Simulation summary

[PET-OMat-S (machine-learned potential)] InSbS3Se in P1: lowest optical phonon at the zone centre (negative if imaginary) = 46.57 cm⁻¹
[DFT-PBEsol] Fe5Ni6Ge in C2/m, No. 12: lowest optical phonon at the zone centre (negative if imaginary) = 108.2 cm⁻¹
[DFT-HSE06] HfV2C2 in Immm: lowest optical phonon at the zone centre (negative if imaginary) = 160.2 cm⁻¹
[PET-MAD-S 1.6 (machine-learned potential)] Pb3SSe2 in P-3m1, +1.5% biaxial strain in the (0001) plane: lowest optical phonon at the zone centre (negative if imaginary) = 35.34 cm⁻¹